m-HfO2, Nb–N complex (NbHf–NO), charge -1, spin 1/2, on the O site with 4 Hf at a mean 2.20 Å, about C1 symmetry, nucleus: O with 2 Hf at 2.03 to 2.12 Å and 1 Nb at 2.10 Å, 2.1 Å from the atom with the most spin by HSE (remark: the sign means little, as η is near 1) -> ¹⁷O NQCC 1.37 MHz, nuclear quadrupole coupling asymmetry η 0.93
zinc-blende GaSb (F-43m), Cl migration by the interstitial mechanism, path: the lowest for long-range travel, charge -1 by HSE (remark: a rival form or path lies close; not checked against measurements) -> lowest principal component of the activation elastic dipole tensor, transition state minus the orientation average of the ground state (positive if the crystal expands) -9.7 eV, intermediate principal value of the saddle-point elastic dipole tensor relative to the orientation-averaged ground state (positive = expansive) 5.0 eV, ΔP_max, largest principal elastic dipole of the transition state after subtracting the orientation-averaged ground-state dipole (positive for dilatation of the crystal) 5.0 eV
amorphous SiO2 slab bearing 4.1 OH per square nanometer of surface, band of the O-H stretch of hydrogen-bonded OH bonded to Si (the higher in wavenumber of 2 such; one mode per cell) at the reacting site after the step O-H* + Si(nPr)(OMe)3 → O-Si(OMe)3* + C3H8, cell area 1.5 nm² by rev-vdW-DF2 (remark: one small patch, and a learned potential made the glass; the product may have lower forms) -> average bond length for the stretching mode 0.992 Å
4H-SiC (P6_3mc), C–B complex (C_i–B_Si), lowest formation energy configuration for each q by DD-r2SCAN (remark: its two charges lie on unlike sites or axes; not checked against measurements) -> (0/+) defect level above the top of the valence band 1.80 eV, pressure coefficient of ε(+1/0) − E_V 5 meV/GPa, ∂(E_CBM − ε(+1/0))/∂P -2 meV/GPa
lone Ir atom adsorbed on Al(111) with both in-plane lattice constants expanded by 1.5% by RPBE (remark: not checked against measurements; the adatom is metastable, as it's lower once it enters or rearranges the surface; it's partly embedded in the top layer) -> adatom migration barrier for hopping in the most favorable direction 0.292 eV
Se-substituted GaAlAs2 (P-4m2, 3.12% of As atoms replaced, dopant density 6.8×10²⁰ cm⁻³), periodically doped ordered alloy, neutral impurities, r2SCAN cell parameters from before doping, excluding SOC by HSE06 on r2SCAN geometries (remark: not checked against measurements) -> conduction valley offset ΔE_Γ from the band edge (undoped host) 0.051 eV, shift of the Γ-point conduction band valley relative to E_C after doping -0.013 eV, separation above the conduction band edge of the valley at 0.94 of the way from Γ to M, undoped host 0.254 eV, doped-minus-undoped energy of the conduction valley at 0.94 of the way from Γ to M relative to the conduction band edge 0.035 eV
breaking of the Si-N bond by H2PO4⁻(aq) in SiN_x modeled as the cluster Si(NHSiH3)2(NH2)-NHSiH3, associative pathway, 3 additional explicit waters, etchant concentration 1 mol/L by ωB97M-V/SMD//B3LYP-D4 (remark: this method missed its lab check) -> ΔE_elec of the product complex vs. separated reactants -78.4 kJ/mol
a single Ag adatom on Mo(100) by GGA-PBEsol (remark: the same calculation in r2SCAN+rVV10 missed its lab check on barriers; a lower route may have been missed) -> adatom migration barrier for hopping in the second most favourable direction 0.526 eV
amorphous InGaZnO_x (In/Ga/Zn molar ratio 3/1/2), Ga atom (bonded to 4 O; 3.74 Å from the defect) at an O vacancy with one H 2.0 Å away (charge -1; as H on metal; the missing O was bonded to 3 In; the metals nearest to the vacant site are In at 1.7 Å, In at 1.7 Å, In at 2.2 Å, Ga at 3.6 Å and Ga at 3.6 Å) by HSE06 on r2SCAN geometries (remark: such values missed their lab check; a learned potential made the glass; metals trap two of the electrons, and in HSE06 such forms are almost never as stable as charge +1; the sign means little, as η is near 1) -> C_Q(⁷¹Ga) 11.9 MHz
nickel silicide (Ni2Si) (Pnma), Os substituting for Ni (OsNi), lowest of the nonequivalent sites, elemental-reference or zero-vacancy-energy bounds for the rich limits, equilibrium with other compounds disregarded by optB86b-vdW on r2SCAN geometries (remark: not checked against measurements) -> Os impurity formation energy in the Ni-rich limit, referenced to bulk Os 0.75 eV, Os impurity formation energy in the Si-rich limit, referenced to bulk Os -0.05 eV
Al/Ru-terminated RuAl(110) with adsorbed CH2CCHCO by r2SCAN+rVV10//rev-vdW-DF2 (remark: the same calculation in rev-vdW-DF2 missed its lab check; the slab's lower magnetic state isn't used) -> E_f [CH4(g)/H2O(g)/H2(g) reference] 4.62 eV
amorphous HfO2 sandwiched between Ti3AlC(001) electrodes, Ti atom (bonded to 1 C at 2.15 Å, 2 O at 2.22 to 2.28 Å and 2 Al at 2.93 to 3.14 Å; bonded to the added O; in the electrode's outer plane) at interstitial O (1.2 Å outside the electrode's outer plane) in a stack by r2SCAN ΔSCF (remark: atoms' shifts narrowly missed their lab check; one small model of the interface; includes a wider rearrangement of the stack; the stack's own moments are left out) -> ΔBE (Ti 2p, same atom, with defect minus without) 0.32 eV
MgZn3Se4 (P-43m), Pt on Mg's site, an ordered alloy by r2SCAN with HSE06 band edges -> 0–0 transition energy for electron capture starting from charge state +1 1.69 eV, relaxation energy for electron capture in charge state +1 0.34 eV, mean phonon energy E_ph for capture of an electron by the +1 charge state 17 meV, lower bound on the Huang–Rhys factor S for electron capture in charge state +1 20.4, classical CC-diagram barrier to nonradiative electron trapping by a defect of charge +1 1.34 eV, emission FWHM at 300 K for electron capture in charge state +1 0.32 eV
wurtzite GaN, vacancy–Mn complex (VN–MnGa), charge -1, spin 2, about C1 symmetry, nucleus: Mn with 3 N at 2.10 to 2.14 Å, part of the defect and with the most spin by r2SCAN on HSE06 geometries (remark: not checked against measurements; may be spin-contaminated) -> e²Qq/h (⁵⁵Mn) -34.5 MHz
theta-phase CuAl2, (112)[1-10] symmetric tilt GB, W on Cu site, 1 solute atom per 0.83 nm² by r²SCAN (remark: not checked against measurements; the fracture surfaces are metastable) -> Rice-Wang change in work of separation per solute atom, solute left in its as-cleaved position (negative if embrittling) 1.16 eV, areal change in separation energy caused by the solute, with no solute rearrangement to other sites on the fracture surface 0.22 J/m², solute segregation energy to the free surface of CuAl2, substitutional bulk reference, no migration to another surface site after cleavage (negative favours segregation) 0.14 eV
an intermediate of the gas-phase addition VOCl3 + BCl3 → V(BCl2O)Cl4, singlet, with both the old and the new bonds by ωB97X-D3(BJ) -> entropy with respect to the infinitely separated reactants (298 K, 1 bar) -163.0 J/(mol K), overall charge on the first reactant's atoms by Hirshfeld (stockholder) partitioning 0.08 e